| formula | system | functional | remark | result |
|---|---|---|---|---|
| amorphous SiO2 with 4.1 OH per nm² | reaction Ru(PhEt)(Et-chd) → Ru(PhEt)* + Et-chd (with further changes of bonds; Ru(PhEt)(Et-chd) = (1-ethyl-1,4-cyclohexadiene)(ethylbenzene)ruthenium), 1.45 nm² cell, gas at 10 Pa | transition-state theory on r²SCAN+rVV10 | this method missed its lab check on sticking probabilities; a higher saddle may lie on the way; a lower path may exist; one patch of a glass that a learned potential made; other bonds change too; the adsorbed and transition states count from slightly different forms of the surface; the products lie above the transition state; the slab has a lower form | activation energy of the reaction from the adsorbed state, from the local Arrhenius slope at 250 °C 1.44 eV; log10(A / s⁻¹) for the reaction from the adsorbed state at 250 °C 12.8; log10(k/s⁻¹) from the adsorbed state at 250 °C -1.1 |
| pristine Co(0001) | reaction Ru(tmm)(CO)3 → C7H5O3Ru* + H* (by C-H scission; Ru(tmm)(CO)3 = tricarbonyl(trimethylenemethane)ruthenium) at a full inhibitor layer of acetylacetone (enol) (bound by Hacac → C5H7O2* + ½ H2; 2.7 per nm²), 1.47 nm² supercell, gas pressure 10 Pa | transition-state theory on optB88-vdW//r²SCAN+rVV10 | not checked against measurements; an unconfirmed saddle; the inhibitors move aside, over an unknown barrier; the top may be a constrained point on the way into the layer; with estimated vibrations | activation energy of the reaction from the adsorbed state, from the local Arrhenius slope at 250 °C 1.56 eV; log10(k/s⁻¹) from the adsorbed state at 250 °C -2.8; lg(k_rev/s⁻¹), T = 250 °C 9.3; log10 of the reactive sticking coefficient at 250 °C -18.0 |
| clean TiN(100) | reaction [C6H13S]* + MoO2Cl2 → Cl* + [C6H13S]MoO2Cl at a full inhibitor layer of hexanethiol (bound by HexSH → C6H13S* + ½ H2; 5.6 per nm²), 1.78 nm² supercell, gas pressure 10 Pa | transition-state theory on r²SCAN+rVV10 | not checked against measurements; from a constrained structure, not a true saddle; its electronic state is in doubt; the top may be a constrained point on the way into the layer; with estimated vibrations | activation energy of the reaction from the adsorbed state, from the local Arrhenius slope at 400 °C 1.94 eV; log10(A / s⁻¹) for the reaction from the adsorbed state at 400 °C 12.0; log10(k/s⁻¹) from the adsorbed state at 400 °C -2.5 |
| amorphous WO3, OH coverage 4.1 nm⁻² (native WOx model) | reaction [C4H12NSi]H* + MoO2Cl2 → [C4H12NSi]MoO2Cl* + HCl at a full inhibitor layer of bis(dimethylamino)dimethylsilane (bound by SiMe2(NMe2)2 + 2 H* → SiC4H13N* + C2H7N; 2.0 per nm²), 1.46 nm² supercell, gas pressure 10 Pa | transition-state theory on r²SCAN+rVV10 | not checked against measurements; from a constrained structure, not a true saddle; one patch of a glass that a learned potential made; other bonds change too; the reference layer relaxed to a lower form; with estimated vibrations | activation energy of the reaction from the adsorbed state, from the local Arrhenius slope at 400 °C 0.91 eV; log10(A / s⁻¹) for the reaction from the adsorbed state at 400 °C 13.2; log10(k/s⁻¹) from the adsorbed state at 400 °C 6.4; log10 of the reactive sticking coefficient at 400 °C -5.0 |